First-principles data

r2SCAN+U predicts that ZnFeAlO₄ in No. 74 has a high-frequency edge of the phonon DOS of 725 cm-1, a phonon band center of 399 cm-1, a Debye temperature from the mean phonon frequency of 766 K, a maximum phonon gap of 0 cm-1, a zero-point energy correction of 74.3 meV/atom and an isochoric specific heat capacity (298 K) of 0.598 J/g·K.

HSE06 with spin–orbit coupling predicts that electrons in Sn₂GeF₆ in No. 2 has a maximum power factor per unit relaxation time (PF/τ) for Seebeck magnitudes ≥ 100 μV/K at 300 K of 6.7 ×10¹⁰ W/(m K² s).

HSE predicts that Cs₃BS₃ in No. 14 has an optical dielectric constant of 3.37, an optical index n of 1.83, an optical anisotropy Δn of 0.051, a reflectance R (hν < Eg) of 0.087 and an electronic polarisability of 23.9 Å³ per formula unit.

r2SCAN with spin–orbit coupling predicts that NdZnPO in No. 166 has an undoped thermopower S at 900 K with relaxation time inversely proportional to the DOS of 528 μV/K.